AgAu7 (Fm-3m, no. 225) by DFT-r2SCAN → theoretical E_gap 0.0 eV